Calculated properties

Q: What does r2SCAN give for trigonal Ba$_{3}$YbNb$_{2}$O$_{9}$ (space group P$\bar{3}$m1, no. 164)?
A: The Ba 5d contribution to N(E$_{F}$) in states per eV per Ba atom is 0.053, the Yb 5d contribution to N(E$_{F}$) in states per eV per Yb atom is 0.18, the Yb 4f contribution to N(E$_{F}$) in states per eV per Yb atom is 3.85, the Nb 4d contribution to N(E$_{F}$) in states per eV per Nb atom is 0.82 and the O 2p contribution to N(E$_{F}$) in states per eV per O atom is 0.032.

Task: estimate the r2SCAN+rVV10 result for La2SnSb (space group Cmcm).
Answer: La 5d contribution to N(E$_{F}$) in states per eV per La atom 0.68, La 4f contribution to N(E$_{F}$) in states per eV per La atom 0.043, Sn 5s contribution to N(E$_{F}$) in states per eV per Sn atom 0.004, Sn 5p contribution to N(E$_{F}$) in states per eV per Sn atom 0.41, Sb 5s contribution to N(E$_{F}$) in states per eV per Sb atom 0.001 and Sb 5p contribution to N(E$_{F}$) in states per eV per Sb atom 0.058

Task: estimate the r2SCAN result for orthorhombic Ti$_{2}$GeSi$_{3}$ (space group C222$_{1}$, no. 20).
Answer: Ti 3d contribution to N(E$_{F}$) in states per eV per Ti atom 0.75, Ge 4s contribution to N(E$_{F}$) in states per eV per Ge atom 0.013, Ge 4p contribution to N(E$_{F}$) in states per eV per Ge atom 0.13 and Si 3p contribution to N(E$_{F}$) in states per eV per Si atom 0.12

Task: estimate the r2SCAN result for rhombohedral Sr$_{2}$CaPd$_{6}$Pt$_{3}$ (space group R$\bar{3}$m, no. 166).
Answer: Sr 4d contribution to N(E$_{F}$) in states per eV per Sr atom 0.16, Ca 3d contribution to N(E$_{F}$) in states per eV per Ca atom 0.14, Pd 4d contribution to N(E$_{F}$) in states per eV per Pd atom 0.87 and Pt 5d contribution to N(E$_{F}$) in states per eV per Pt atom 1.01

Task: estimate the r2SCAN result for orthorhombic Cr$_{5}$MnRh$_{6}$ (space group Cmmm, no. 65).
Answer: Cr 3d contribution to N(E$_{F}$) in states per eV per Cr atom 0.89, Mn 3d contribution to N(E$_{F}$) in states per eV per Mn atom 0.47 and Rh 4d contribution to N(E$_{F}$) in states per eV per Rh atom 0.70

Q: What does r2SCAN give for orthorhombic CrCoB$_{3}$ (space group Cmcm, no. 63)?
A: The Cr 3d contribution to N(E$_{F}$) in states per eV per Cr atom is 0.87, the Co 3d contribution to N(E$_{F}$) in states per eV per Co atom is 0.60 and the B 2p contribution to N(E$_{F}$) in states per eV per B atom is 0.088.

Q: What does r2SCAN give for ScGe (space group I41/amd)?
A: The Sc 3d contribution to N(E$_{F}$) in states per eV per Sc atom is 1.14, the Ge 4s contribution to N(E$_{F}$) in states per eV per Ge atom is 0.011 and the Ge 4p contribution to N(E$_{F}$) in states per eV per Ge atom is 0.27.

Task: estimate the r2SCAN result for trigonal CaInIrO$_{6}$ (space group P$\bar{3}$1c, no. 163).
Answer: Ca 3d contribution to N(E$_{F}$) in states per eV per Ca atom 0.035, In 5s contribution to N(E$_{F}$) in states per eV per In atom 0.015, In 5p contribution to N(E$_{F}$) in states per eV per In atom 0.035, Ir 5d contribution to N(E$_{F}$) in states per eV per Ir atom 1.09 and O 2p contribution to N(E$_{F}$) in states per eV per O atom 0.34

Q: What does r2SCAN give for hexagonal La$_{3}$RhGa$_{3}$Ge$_{2}$ (space group P$\bar{6}$2m, no. 189)?
A: The Ge 4p contribution to N(E$_{F}$) in states per eV per Ge atom is 0.12.

Task: estimate the r2SCAN result for monoclinic Sr$_{4}$RhPt (space group C2/c, no. 15).
Answer: Sr 4d contribution to N(E$_{F}$) in states per eV per Sr atom 0.40, Rh 4d contribution to N(E$_{F}$) in states per eV per Rh atom 0.26 and Pt 5d contribution to N(E$_{F}$) in states per eV per Pt atom 0.069

Q: What does r2SCAN give for tetragonal BaCo$_{2}$AsP (space group I4mm, no. 107)?
A: The Ba 5d contribution to N(E$_{F}$) in states per eV per Ba atom is 0.37, the Co 3d contribution to N(E$_{F}$) in states per eV per Co atom is 0.63, the As 4s contribution to N(E$_{F}$) in states per eV per As atom is 0.024, the As 4p contribution to N(E$_{F}$) in states per eV per As atom is 0.31 and the P 3p contribution to N(E$_{F}$) in states per eV per P atom is 0.31.

Q: What does r2SCAN give for tetragonal ScAl$_{2}$Sn (space group I4/mmm, no. 139)?
A: The Sc 3d contribution to N(E$_{F}$) in states per eV per Sc atom is 0.58, the Al 3p contribution to N(E$_{F}$) in states per eV per Al atom is 0.19, the Sn 5s contribution to N(E$_{F}$) in states per eV per Sn atom is 0.031 and the Sn 5p contribution to N(E$_{F}$) in states per eV per Sn atom is 0.15.

Q: What does r2SCAN+rVV10 give for orthorhombic SrInP (space group Pnma, no. 62)?
A: The Sr 4d contribution to N(E$_{F}$) in states per eV per Sr atom is 0.060, the In 5s contribution to N(E$_{F}$) in states per eV per In atom is 0.014, the In 5p contribution to N(E$_{F}$) in states per eV per In atom is 0.093 and the P 3p contribution to N(E$_{F}$) in states per eV per P atom is 0.035.

Q: What does r2SCAN give for orthorhombic LaAu (space group Cmcm, no. 63)?
A: The La 5d contribution to N(E$_{F}$) in states per eV per La atom is 0.81, the La 4f contribution to N(E$_{F}$) in states per eV per La atom is 0.10 and the Au 5d contribution to N(E$_{F}$) in states per eV per Au atom is 0.042.

Task: estimate the r2SCAN result for AgAu4Sb (space group Cmmm).
Answer: Ag 4d contribution to N(E$_{F}$) in states per eV per Ag atom 0.058, Au 5d contribution to N(E$_{F}$) in states per eV per Au atom 0.086, Sb 5s contribution to N(E$_{F}$) in states per eV per Sb atom 0.062 and Sb 5p contribution to N(E$_{F}$) in states per eV per Sb atom 0.52

Task: estimate the r2SCAN result for tetragonal Y$_{2}$Pt$_{3}$InAl$_{4}$ (space group P$\bar{4}$m2, no. 115).
Answer: Y 4d contribution to N(E$_{F}$) in states per eV per Y atom 0.87, Pt 5d contribution to N(E$_{F}$) in states per eV per Pt atom 0.25, In 5s contribution to N(E$_{F}$) in states per eV per In atom 0.023, In 5p contribution to N(E$_{F}$) in states per eV per In atom 0.26 and Al 3p contribution to N(E$_{F}$) in states per eV per Al atom 0.44